{"compound": "bromellite (BeO)", "system": "Bi on the Be site", "method": "DFT-r2SCAN", "number of unpaired spins in charge state +3": 0.0, "number of unpaired spins in charge state +2": 1, "number of unpaired spins in charge state +1": 0.0, "number of unpaired spins in charge state 0": 1, "number of unpaired spins in charge state -1": 0.0, "number of unpaired spins in charge state -2": 1}
{"compound": "cubic SrTiO3", "space_group": "Pm-3m, No. 221", "system": "Li on the Ti site", "method": "DFT-r2SCAN", "number of unpaired spins in charge state +1": 0.0, "number of unpaired spins in charge state 0": 1, "number of unpaired spins in charge state -1": 0.0, "number of unpaired spins in charge state -3": 0.0}
{"compound": "InAl3As4", "space_group": "P-43m, No. 215", "system": "Zr on the In site, an ordered alloy", "method": "DFT-r2SCAN", "number of unpaired spins in charge state +1": 0.0, "number of unpaired spins in charge state 0": 1}
{"compound": "Si2CN4", "space_group": "Aea2, No. 41", "system": "Cu on the Si site", "method": "DFT-r2SCAN", "remark": "the spin is unsure", "number of unpaired spins in charge state +2": 1, "number of unpaired spins in charge state +1": 0.0, "number of unpaired spins in charge state 0": 3, "number of unpaired spins in charge state -1": 2, "number of unpaired spins in charge state -2": 1, "number of unpaired spins in charge state -3": 0.0}
{"compound": "MgZnO2", "space_group": "Pmc21, No. 26", "system": "Fe on the Mg site, an ordered alloy", "method": "DFT-r2SCAN", "number of unpaired spins in charge state +1": 5, "number of unpaired spins in charge state 0": 4, "local magnetic moment on the Fe atom in charge state +1, within its PAW sphere [Bohr magnetons]": 4.02, "local magnetic moment on the Fe atom in charge state 0, within its PAW sphere [Bohr magnetons]": 3.55}
{"compound": "α-quartz GeO2", "space_group": "P3121, No. 152", "system": "P on the O site", "method": "DFT-r2SCAN", "number of unpaired spins in charge state +7": 0.0}
{"compound": "Al2SbAs", "space_group": "P-4m2, No. 115", "system": "Co on the Al site, an ordered alloy", "method": "r2SCAN+rVV10", "number of unpaired spins in charge state 0": 2, "number of unpaired spins in charge state -1": 3, "local magnetic moment on the Co atom in charge state 0, within its PAW sphere [Bohr magnetons]": 1.96, "local magnetic moment on the Co atom in charge state -1, within its PAW sphere [Bohr magnetons]": 2.21}
{"compound": "2H-MoTe2", "space_group": "P63/mmc, No. 194", "system": "B on the Mo site", "method": "r2SCAN+rVV10", "remark": "the spin is unsure", "number of unpaired spins in charge state +1": 0.0}
{"compound": "luzonite-type Ga3AlAs4", "system": "Ta on the Al site, an ordered alloy", "method": "DFT-r2SCAN", "remark": "the spin is unsure", "number of unpaired spins in charge state +2": 0.0, "number of unpaired spins in charge state +1": 1, "number of unpaired spins in charge state 0": 2, "local magnetic moment on the Ta atom in charge state +1, within its PAW sphere [Bohr magnetons]": 0.64, "local magnetic moment on the Ta atom in charge state 0, within its PAW sphere [Bohr magnetons]": 1.17}
{"compound": "BN", "space_group": "F-43m, No. 216", "system": "Pd on the B site", "method": "DFT-r2SCAN", "remark": "the spin is unsure", "number of unpaired spins in charge state +2": 1, "number of unpaired spins in charge state 0": 3, "number of unpaired spins in charge state -1": 2, "number of unpaired spins in charge state -2": 1, "number of unpaired spins in charge state -3": 0.0, "local magnetic moment on the Pd atom in charge state +2, within its PAW sphere [Bohr magnetons]": 0.40}
{"compound": "zincblende GaSb", "space_group": "F-43m, No. 216", "system": "Ir on the Ga site", "method": "r2SCAN+rVV10", "remark": "the spin is unsure", "number of unpaired spins in charge state +1": 1, "number of unpaired spins in charge state 0": 0.0, "number of unpaired spins in charge state -1": 1, "local magnetic moment on the Ir atom in charge state +1, within its PAW sphere [Bohr magnetons]": 0.34, "local magnetic moment on the Ir atom in charge state -1, within its PAW sphere [Bohr magnetons]": 0.38}
{"compound": "Ge4SeS3", "space_group": "P-1, No. 2", "system": "Sn on the S site, an ordered alloy, on the 2i site with 3 Ge neighbours at a mean 2.43 Å", "method": "r2SCAN+rVV10", "number of unpaired spins in charge state +3": 1, "number of unpaired spins in charge state +2": 0.0, "number of unpaired spins in charge state +1": 1, "number of unpaired spins in charge state 0": 0.0, "number of unpaired spins in charge state -1": 1, "number of unpaired spins in charge state -2": 0.0}
{"compound": "Zn4SeS3", "space_group": "P-43m, No. 215", "system": "Li on the Zn site, an ordered alloy", "method": "DFT-r2SCAN", "number of unpaired spins in charge state 0": 1, "number of unpaired spins in charge state -1": 0.0}
{"compound": "rhombohedral perovskite LaAlO3", "system": "Bi on the La site", "method": "DFT-r2SCAN", "remark": "the spin is unsure", "number of unpaired spins in charge state 0": 0.0, "number of unpaired spins in charge state -1": 1, "local magnetic moment on the Bi atom in charge state -1, within its PAW sphere [Bohr magnetons]": 0.57}
{"compound": "InAl3P4", "space_group": "P-43m", "system": "Cr on In's site, an ordered alloy", "method": "DFT-r2SCAN", "number of unpaired spins in charge state +1": 2, "number of unpaired spins in charge state 0": 3, "number of unpaired spins in charge state -1": 4, "number of unpaired spins in charge state -2": 5, "local magnetic moment on the Cr atom in charge state +1, within its PAW sphere [Bohr magnetons]": 2.33, "local magnetic moment on the Cr atom in charge state 0, within its PAW sphere [Bohr magnetons]": 2.77}
{"compound": "Al7BN8", "space_group": "Cm", "system": "interstitial Ag, an ordered alloy", "method": "DFT-r2SCAN", "remark": "the spin is unsure; a lower state may be missing", "number of unpaired spins in charge state +4": 1, "number of unpaired spins in charge state +3": 0.0, "number of unpaired spins in charge state +2": 1, "number of unpaired spins in charge state +1": 0.0, "number of unpaired spins in charge state 0": 1, "number of unpaired spins in charge state -1": 0.0}